CsTlPbF<sub>4</sub> (I4mm) by r2SCAN => principal component of the electric field gradient at the lead site -9.75 ×10²¹ V/m², lead electric field gradient (EFG) asymmetry parameter 0.00
Ti<sub>5</sub>SiB<sub>2</sub> (I4/mcm) by r2SCAN => principal component of the electric field gradient at the silicon site 1.29 ×10²¹ V/m², silicon electric field gradient (EFG) asymmetry parameter 0.00, principal component of the electric field gradient at the boron site 0.34 ×10²¹ V/m², boron electric field gradient (EFG) asymmetry parameter 0.44, B quadrupolar coupling constant C<sub>Q</sub> (absolute value) 0.330 MHz, highest nuclear quadrupole resonance frequency of boron 0.171 MHz